Simulation summary

When a F interstitial (F_i) in AlTi [P4/mmm] (most stable site, F next to 1 Al and 4 Ti) is calculated with r2SCAN (remark: run without spin, though r2SCAN would give the crystal moments), the energy quantum of the softest of the three localised fluorine vibrations with the host held fixed is 39 meV, the intermediate ħω of the three localized F modes in a rigid host lattice is 39 meV and the highest of the three localised-mode energies of fluorine (frozen host) is 55 meV. We ran r2SCAN on interstitial H in Al3Sc [Pm-3m] (most stable site, H next to 2 Al and 2 Sc) and found that its d_min(H-Al) is 1.82 angstrom, its d_min(H-Sc) is 2.07 angstrom and its shortest distance from H to any Al site of the undistorted host lattice is 1.69 angstrom. When the Σ9 (552)/(-1-12)[1-10] asymmetric tilt grain boundary in bcc Nb is calculated with LAK + Landauer transport (remark: the same calculation in r2SCAN missed its lab check), the specific resistance (resistance × area) is 0.574 fΩ m², the mean probability of electron backscattering into the (552) grain for incidence from that grain is 51.2 %, the mean probability of electron backscattering into the (-1-12) grain for incidence from that grain is 51.8 % and the ballistic Landauer conductance per unit area is 0.8970 ×10¹⁵ S/m². When Ca5Si3 [I4/mcm] (r2SCAN structure) is calculated with r²SCAN + Boltzmann transport with a constant mean free path (remark: not checked against measurements; the structure isn't fully relaxed), the transverse orbital magnetoresistance ratio averaged over three axes for field times mean free path of 100 T nm is 2.6 %, the transverse orbital magnetoresistance ratio averaged over three axes for field times mean free path of 1000 T nm is 110 %, the ordinary (orbital) longitudinal magnetoresistance averaged over three axes at a field–mean-free-path product of 100 T nm is 0.62 % and the ordinary (orbital) longitudinal magnetoresistance averaged over three axes at a field–mean-free-path product of 1000 T nm is 7.2 %. We ran HSE06 on Be substitutional at the Sn site of freestanding single-layer 1T-SnS2 (remark: the same atoms are lower as another defect; a charge is only barely stable; such values missed their lab check) and found that its E(+/2+) - E_VBM is 0.84 eV, its E_CBM - E(+/2+) is 1.68 eV, its charge-state transition energy E(+2/+1) on the absolute vacuum scale is -6.60 eV, its E(0/+) - E_VBM is 0.89 eV, its E_CBM - E(0/+) is 1.63 eV and its charge-state transition energy E(+1/0) on the absolute vacuum scale is -6.55 eV. When an N atom (in C7H20HfN3; bonded to 2 C and Hf; one of 2 alike) of the adsorbed product of the step O-Hf(NEtMe)3* + MeNH2 → O-Hf(NHMe)(NEtMe)2* + HNEtMe (earlier: Hf(NEtMe)4 binds at O-H and loses NEtMe as HNEtMe) on hydroxylated α-cristobalite SiO2(101) (single silanols, 4.9 OH/nm²) (coverage 0.61 per nm²) is calculated with r²SCAN ΔSCF on r²SCAN+rVV10 geometries (remark: not checked against measurements; the product may have lower forms), the nitrogen 1s core-level shift (CLS) from the N site with 2 C and one Hf as nearest neighbours in an isolated Hf(NEtMe)4 molecule is 0.04 eV, the initial-state N 1s CLS (ref. N bound to 2 C and Hf in TEMAH gas) is 0.50 eV and the screening contribution to the N 1s binding energy shift with respect to N bound to 2 C and Hf in gaseous TEMAH is -0.46 eV. We ran r²SCAN ΔSCF on r²SCAN+rVV10 geometries on a Cl atom (in AlCl2; bonded to Al) of reacted AlMeCl2 (split into AlCl2 (on Ni and Si) and CH3 (on Si)) on clean NiSi(010) slab (Miller indices referred to the Pnma cell with b shortest) (coverage 0.89 per nm²) (remark: its lab check passed, but had no case like this; the thin slab distorts; the surface is metastable, as it has a lower form; other products may be lower) and found that its Cl 2p3/2 core-level binding energy relative to EF (calibrated against one experimental peak) is 198.41 eV. We ran RPBE//r²SCAN+rVV10 on the etch step (*Si)2SiF2 + H2O(g) → (*Si)SiF2(OH) + *SiH (H2O breaking the Si-Si back bond; once the site has reacted with 1 F2) on Si(111) surface with each topmost Si atom bonded to one F atom (1.15 nm² cell) (remark: not checked against measurements; an adsorbed atom starts beneath the surface; other bonds change too) and found that its reaction energy from separated reactants to product is -0.34 eV. When wurtzite AlN:Si with 6.25% cation-site substitution and 2.08% of cation sites vacant for charge compensation ((0001) film at -2% biaxial strain, one quasi-random Al44Si3N48 cell) is calculated with r2SCAN (remark: not checked against measurements), the a-axis lattice parameter is 3.036 angstrom and the cell length c is 5.024 angstrom. When gaseous Ge(SH)4 (name: tetrakis(sulfanyl)germane) is calculated with ωB97M-V//ωB97X-D3(BJ), the energy of the relaxed cation relative to the cation at the neutral geometry is -0.61 eV. We ran scalar-relativistic MP2 on an isolated neutral Cr–W atom pair (lowest electronic state found, relative to the separate atoms) (remark: not checked against measurements; lacks spin-orbit coupling, which matters here; less sure, as one determinant describes the pair poorly) and found that its interaction potential at an internuclear distance of 1.8 Å is -2.566 eV. When a Zn atom (bonded to 4 O at 1.92 to 2.03 Å) in amorphous InGaZnO_x (In/Ga/Zn molar ratio 5/1/6) (defect-free, quenched sample 4) is calculated with HSE06 on r²SCAN geometries (remark: such values missed their lab check; a learned potential made the glass), the ⁶⁷Zn NMR quadrupolar coupling parameter C_Q is 16.2 MHz. When the gas-phase reaction Nb(OiPr)5 + H2O → Nb(OH)(OiPr)4 + iPrOH is calculated with PBE0-D3(BJ) (remark: not checked against measurements; the saddle lies below the separated products; the reactants first form a complex; the barrier from the reactants' complex may be much higher), the apparent enthalpy barrier of the single step at 298 K, relative to infinitely separated reactants is -19.8 kJ/mol and the activation entropy at 298 K and 1 bar for a single step, relative to separated reactants is -174 J/(mol K). We ran HSE06 on r²SCAN geometries on an O atom (neighbours Ga at 1.83 Å (which has 3 O), Ga at 1.94 Å (4 O), Zn at 2.07 Å (4 O); 1.97 Å from the defect) at an O vacancy holding one H (charge +1; as H on metal; the missing O was bonded to 3 Ga; nearest metals Ga at 1.7 Å, Ga at 1.9 Å, Ga at 2.0 Å, Zn at 3.5 Å and Zn at 3.5 Å) in amorphous InGaZnO_x (In/Ga/Zn molar ratio 1/3/2) (remark: such values missed their lab check; a learned potential made the glass) and found that its ¹⁷O C_Q is 6.61 MHz and its electric field gradient asymmetry parameter is 0.30. We ran PBEsol on randomly distributed substitutional C on N sites in Ta2N [P-3m1] (6.1 per 100 lattice sites, or 18% of the N sites) and found that its crystal density is 15.7 g/cm³ and its volumetric strain with respect to the ideal crystal with an equal number of sites (error bar of at least 0.5 percentage points) is 0.5 %. When an O atom (bonded to 3 Ga; 3.33 Å from the defect) at an O vacancy holding one H (charge -1; as H on metal; the missing O was bonded to 1 In and 2 Ga; nearest metals Ga at 1.8 Å, In at 2.0 Å, Ga at 2.7 Å, Ga at 3.0 Å and Ga at 3.5 Å) in amorphous In-Ga oxide (In:Ga = 3:1) is calculated with r2SCAN (remark: not checked against measurements; a learned potential made the glass; it may ionize in a larger cell; metals trap two of the electrons, and in HSE06 such forms are almost never as stable as charge +1; without the cell's charged background, about 0.2 eV higher per unit of positive charge; with the core hole its sign may differ), the O 1s binding energy shift in the initial-state approximation, relative to the O mean in the pristine film is 0.30 eV and the ΔEB(O 1s, initial state) with respect to the same site in the defect-free cell is 0.00 eV. When a Si interstitial (Si_i) in alpha-AlF3 [R-3c] (with the pure elements as reservoirs) is calculated with r²SCAN with HSE06 band edges (remark: a lower state may be missing; an unsure finite-size correction; not checked against measurements), the defect formation enthalpy with the Fermi energy at midgap is 4.90 eV and the thermodynamically stable charge state at EF = E_VBM + Eg/2 is 2 e. We ran RPBE on rescaled rev-vdW-DF2 geometries on substitutional Sb at a top-layer Al site of the Al/Ir-terminated IrAl(110) surface (remark: the same calculation in rev-vdW-DF2 missed its lab check on pure metals) and found that its formation energy of substitutional Sb at the Al site relative to SbH3(g) − 3/2 H2(g) and Al(s) is -0.74 eV and its ΔE_seg (this site minus the equivalent site at 4.4 Å depth) is -3.45 eV. We ran r²SCAN with semicore states on an O atom (bonded to 1 Ga and 2 Zn at 1.85 to 1.94 Å) (the higher in coupling of 2 such) in amorphous InGaZnO_x (In/Ga/Zn molar ratio 1/3/6) (defect-free, quenched sample 3) (remark: such values missed their lab check; a learned potential made the glass) and found that its ¹⁷O C_Q is 5.81 MHz. We ran detailed balance with unit sticking on rev-vdW-DF2 on surface-bound HCHO on silicon-terminated NbSi2(10-12) (remark: this method missed its lab check on binding energies; the surface itself rearranges) and found that its base-10 logarithm of the desorption rate constant in s⁻¹ at 200 °C is -1.9, its base-10 logarithm of the desorption rate constant in s⁻¹ at 300 °C is 1.5 and its base-10 logarithm of the desorption rate constant in s⁻¹ at 400 °C is 3.8. We ran rev-vdW-DF2 on the surface reaction RuH(PF3)3_ads → Ru(PF3)3_ads + H_ads on single-crystal Ru(0001) (remark: this method puts whole depositions too far uphill) and found that its reaction energy at infinite separation of the adsorbed species is -0.15 eV. We ran HSE06 ΔSCF on r²SCAN+rVV10 geometries on a C atom (in C2H6N; bonded to 3 H and N; one of 4 alike) of the adsorbed product of the step Hf(NMe2)3* → Hf(NMe2)2* + NMe2* (earlier: Hf(NMe2)4 dissociates at its bond to NMe2) on pristine wurtzite ZnO(10-10) (coverage 0.75 per nm²) (remark: its lab check passed, but had no case like this; the product may have lower forms) and found that its C 1s binding energy (referenced to the vacuum level of the adsorbate-free surface, calibrated to one measured line) is 290.70 eV. We ran r2SCAN on interstitial F at the coincidence interface of RuAl(110) with Ta-terminated WC-type TaN(0001) (one solute atom per 1.51 nm², matched at 6:10 surface cells, rotated by 24.7°, TaN strained by 1.6% and -0.5%) (remark: not checked against measurements; an idealized interface, with no sites tried inside the TaN; its electronic state is unsure; the host has moments that may be an artifact; the conductor would break within itself first) and found that its ΔEFS of an interstitial solute, bulk RuAl site to TaN fracture surface (negative if bound) is -6.03 eV. When the gas-phase reaction GeH3(CF3) → GeH3 + CF3 is calculated with CCSD(T)//PBE0-D3(BJ), the enthalpy of bond dissociation at 298 K is 321.0 kJ/mol. We ran rev-vdW-DF2 on BCl adsorbed on the Ni (111) facet (remark: this method missed its lab check) and found that its energy of formation from BH3(g), HCl(g) and H2(g) is -2.45 eV. When B adatom overlayer on Pt(111) (1.29 nm² cell) is calculated with optB88-vdW//rev-vdW-DF2 (remark: the surface itself rearranges; lies above a mixture of thinner and denser layers in rev-vdW-DF2; may be far too high, as forms that rebuild the surface were set aside), the average formation energy per adsorbate with respect to BH3 and H2 gases, 11.7 adsorbates/nm² is -1.27 eV and the average formation energy per adsorbate with respect to BH3 and H2 gases, 16.3 adsorbates/nm² is -1.11 eV. When a vacant Hf site (VHf) in monoclinic HfO2 (charge -3, spin 1/2, about C1 symmetry, nucleus: Hf with 7 O at 2.06 to 2.22 Å, 3.17 Å from the atom with the most spin) is calculated with HSE06 (remark: this charge is never the stable one; the isotropic part lacks core polarization), the ¹⁷⁷Hf A-tensor eigenvalue of smallest magnitude is -3.38 MHz, the intermediate-magnitude principal value of the ¹⁷⁷Hf hyperfine tensor is -3.43 MHz and the ¹⁷⁷Hf A-tensor eigenvalue of largest magnitude is -3.78 MHz. We ran PBEsol + Boltzmann transport with a constant mean free path on TaIrSi [Pnma] (r2SCAN structure, axes b < a < c) (remark: the same calculation in r2SCAN missed its lab check; a component's sign depends on the scattering that is assumed) and found that its ordinary RH (B ∥ a, B → 0, 295 K) is 1.43 ×10⁻¹⁰ m³/C, its low-field Hall coefficient R0 for H ∥ b at T = 295 K is 3.76 ×10⁻¹⁰ m³/C, its ordinary Hall resistivity per unit field ρH/B at 295 K for weak B along c (negative for electron-like conduction) is -11.3 ×10⁻¹⁰ m³/C and its direction-averaged ordinary low-field Hall coefficient RH at 295 K (negative for electrons) is -2.02 ×10⁻¹⁰ m³/C. When GeCl4 adsorbed on amorphous Si3N4 with 4.3×10¹⁴ cm⁻² NH2 and 4.3×10¹⁴ cm⁻² NH (1.16 nm² cell) is calculated with transition-state theory on rev-vdW-DF2//r²SCAN+rVV10 (remark: not checked against measurements; includes a surface proton's move; one patch of a glass that a learned potential made; the slab has a lower form), the Arrhenius desorption activation energy of the intact molecule at 250 °C is 0.90 eV, the decadic logarithm of the molecular desorption rate constant in s⁻¹ at 150 °C is 6.3, the decadic logarithm of the molecular desorption rate constant in s⁻¹ at 250 °C is 8.3, the decadic logarithm of the molecular desorption rate constant in s⁻¹ at 350 °C is 9.7 and the decadic logarithm of the molecular desorption rate constant in s⁻¹ at 450 °C is 10.7. When polar orthorhombic (Pca21) HfO2 with Y on 6.25% of the cation sites and compensating vacancies on 1.56% of the O sites ((001) film at -1% biaxial strain, one quasi-random Hf30Y2O63 cell, single domain, axis 1 the long one and 3 along the polarization as counted from fluorite) is calculated with PBEsol (remark: not checked against measurements), the effective piezoelectric coefficient d33,f of a clamped film along the film normal is -2.56 pm/V. We ran r²SCAN+rVV10 on a single W adatom on Cu(111) with a quarter monolayer of S (remark: this method missed its lab check on metal adatoms; the added element's arrangement is assumed) and found that its adatom adsorption energy, E_ads = E(slab+atom) − E(slab) − E(atom) is -7.090 eV. When the reaction Si-N + HF → Si-F + H-N of one molecule with one Si-N bond in amorphous SiCN:H with a hydrogen content of 39 at.% (simulation cell Si36N22C28H54) (at one 1.79 Å bond picked for a low product, with the attacked Si bonded to 4 N, and the leaving N to 3 Si at angles of 112° and 127° to the bond, in the product) is calculated with r²SCAN+rVV10 (remark: the glass is a bond-switching model; the molecule splits at another bond first), the d(Si–N) between the attacked and leaving atoms is 3.16 angstrom, the Si–F_mol distance at the attacked Si is 1.62 angstrom, the r(F_mol···H_transferred) is 4.42 angstrom and the d(N_leaving–H_transferred) is 1.01 angstrom.